[r2SCAN+rVV10 on rescaled rev-vdW-DF2 geometries] outward diffusion of O at the Pt(111) surface, the most weakly bound atom of an adsorbed layer of 14.8 O atoms/nm² (7 per cell), with the others left on the surface, from its most stable site up to 2.15 Å deep to that on the surface (remark: not checked against measurements; a host atom moved far off its site; metastable, as a structure with a displaced host atom lies lower; the saddle leads to a state with a displaced host atom; not the effective barrier, as the route passes a lower minimum that would trap the atom): E_TS − E_IS without zero-point energy = 1.51 eV
[RPBE on rescaled rev-vdW-DF2 geometries] near-surface diffusion of Cl away from the bulk in Al/Sc-terminated Al3Sc(111), 1.1 Cl atoms/nm² coverage, out of the favoured site 2.15 to 4.3 Å below the surface into the favoured surface site (remark: not checked against measurements; a host atom moved far off its site; the saddle leads to a state with a displaced host atom; not the effective barrier, as the route passes a lower minimum that would trap the atom): E_TS − E_IS without zero-point energy = 0.10 eV
[r2SCAN+rVV10 on rescaled rev-vdW-DF2 geometries] outward migration of B at the Si-terminated (10-11) surface of hexagonal MoSi2, B coverage 1.4 nm⁻², lowest-energy subsurface site (depth ≤ 2.15 Å) → lowest-energy adsorption site (remark: not checked against measurements; not the effective barrier, as the route passes a lower minimum that would trap the atom): E_TS − E_IS without zero-point energy = 0.83 eV
[RPBE on rescaled rev-vdW-DF2 geometries] O penetration into Ir(100), 1.7 O/nm², most stable site at depth ≤ 2.15 Å → most stable site at 2.15–4.3 Å depth (remark: not checked against measurements; the real surface reconstructs, unlike this one; the saddle leads to a state with a displaced host atom; not the effective barrier, as the route passes a lower minimum that would trap the atom): E_TS − E_IS without zero-point energy = 1.55 eV
[RPBE on rescaled rev-vdW-DF2 geometries] outward hopping of atomic O at the W(110) facet, least strongly bound atom of the O adlayer (5.3 nm⁻², 3 per cell), from its lowest-energy site within 2.15 Å below the surface to its lowest-energy adsorption site, other adatoms remaining on the surface (remark: not checked against measurements; metastable, as a structure with another adatom moved lies lower; the saddle leads to a state with another adatom moved; not the effective barrier, as the route passes a lower minimum that would trap the atom): E_TS − E_IS without zero-point energy = 0.02 eV
[r2SCAN+rVV10 on rescaled rev-vdW-DF2 geometries] inward diffusion of O at the Al-terminated Al3Ta(110) surface, 1.4 O atoms/nm², from its most stable site up to 2.15 Å deep to that 2.15 to 5 Å deep (remark: not checked against measurements; not the effective barrier, as the route passes a lower minimum that would trap the atom): E_TS − E_IS without zero-point energy = 0.73 eV
[r2SCAN+rVV10 on rescaled rev-vdW-DF2 geometries] outward diffusion of F at the Co/Si-terminated CoSi2(110) surface, the most weakly bound atom of an adsorbed layer of 4.9 F atoms/nm² (4 per cell), with the others left on the surface, from its most stable site up to 2.15 Å deep to that on the surface (remark: not checked against measurements; metastable, as a structure with a displaced host atom lies over 1 eV lower; not the effective barrier, as the route passes a lower minimum that would trap the atom): E_TS − E_IS without zero-point energy = 0.47 eV
[BEEF-vdW on rescaled rev-vdW-DF2 geometries] near-surface diffusion of O away from the bulk in Al/Ni-terminated NiAl(110), least strongly bound atom of the O adlayer (5.7 nm⁻², 4 per cell), from its lowest-energy site within 2.15 Å below the surface to its lowest-energy adsorption site, other adatoms remaining on the surface (remark: not checked against measurements; the saddle leads to a state with another adatom moved; not the effective barrier, as the route passes a lower minimum that would trap the atom): E_TS − E_IS without zero-point energy = 0.39 eV
[rev-vdW-DF2] H diffusion toward the bulk at the Si-terminated TaSi2(10-12) surface, H coverage 9.8 nm⁻² (10 per cell), least strongly bound atom, lowest-energy subsurface site at depth ≤ 2.15 Å → lowest-energy site at depth 2.15–4.3 Å, others stay on the surface (remark: not checked against measurements; metastable, as a structure with another adatom moved lies lower; the saddle leads to a state with another adatom moved; not the effective barrier, as the route passes a lower minimum that would trap the atom): E_TS − E_IS without zero-point energy = 0.48 eV
[r2SCAN+rVV10 on rescaled rev-vdW-DF2 geometries] out-diffusion of P at the C54-TiSi2(131) surface terminated by both Si and Ti, axes a < b < c, 1.4 P atoms/nm², from its most stable site 2.15 to 4.3 Å deep to that up to 2.15 Å deep (remark: not checked against measurements; metastable, as a structure with a displaced host atom lies over 1 eV lower; the saddle leads to a state with a displaced host atom; not the effective barrier, as the route passes a lower minimum that would trap the atom): E_TS − E_IS without zero-point energy = -0.02 eV
[BEEF-vdW on rescaled rev-vdW-DF2 geometries] near-surface diffusion of F away from the bulk in Ni/Si-terminated NiSi(010), lattice axes b < a < c, F coverage 5.2 nm⁻² (3 atoms per cell), most weakly bound adatom moved from its most stable site up to 2.15 Å deep to its most stable surface site, other adatoms remaining on the surface (remark: not checked against measurements; a host atom moved far off its site; metastable, as a structure with a displaced host atom lies lower; the saddle leads to a state with a displaced host atom; not the effective barrier, as the route passes a lower minimum that would trap the atom): E_TS − E_IS without zero-point energy = 0.11 eV
[r2SCAN+rVV10 on rescaled rev-vdW-DF2 geometries] S diffusion toward the bulk at the Si-terminated NbSi2(10-12) surface, 1.0 S/nm², most stable site at depth ≤ 2.15 Å → most stable site at 2.15–4.3 Å depth (remark: not checked against measurements; a host atom moved far off its site; metastable, as a structure with a displaced host atom lies over 1 eV lower; the saddle leads to a state with a displaced host atom; not the effective barrier, as the route passes a lower minimum that would trap the atom): E_TS − E_IS without zero-point energy = 0.94 eV
[rev-vdW-DF2] O out-diffusion at Al-terminated RuAl(100), O coverage 5.6 nm⁻² (4 per cell), least strongly bound atom, lowest-energy site at depth 2.15–4.3 Å → lowest-energy subsurface site at depth ≤ 2.15 Å, others stay on the surface (remark: not checked against measurements; the saddle leads to a state with another adatom moved; not the effective barrier, as the route passes a lower minimum that would trap the atom): E_TS − E_IS without zero-point energy = 1.34 eV
[r2SCAN+rVV10 on rescaled rev-vdW-DF2 geometries] P diffusion in Rh toward the stepped (211) surface, 1.4 P atoms/nm² coverage, out of the favoured site 2.15 to 4.3 Å below the surface into the favoured surface site (remark: not checked against measurements; the slab may have a lower magnetic state; a host atom moved far off its site; metastable, as a structure with a displaced host atom lies lower; a lower route may have been missed; not the effective barrier, as the route passes a lower minimum that would trap the atom): E_TS − E_IS without zero-point energy = 0.75 eV
[rev-vdW-DF2] outward diffusion of O at the TiN(100) surface, the most weakly bound atom of an adsorbed layer of 5.6 O atoms/nm² (4 per cell), with the others left on the surface, from its most stable site 2.15 to 4.3 Å deep to that up to 2.15 Å deep (remark: not checked against measurements; metastable, as a structure with a displaced host atom lies over 1 eV lower; the saddle leads to a state with a displaced host atom; not the effective barrier, as the route passes a lower minimum that would trap the atom): E_TS − E_IS without zero-point energy = 1.77 eV
[RPBE on rescaled rev-vdW-DF2 geometries] inward diffusion of H at the Ru(0001) surface, the most weakly bound atom of an adsorbed layer of 10.5 H atoms/nm² (6 per cell), with the others left on the surface, from its most stable site up to 2.15 Å deep to that 2.15 to 4.3 Å deep (remark: not checked against measurements; not the effective barrier, as the route passes a lower minimum that would trap the atom): E_TS − E_IS without zero-point energy = 0.67 eV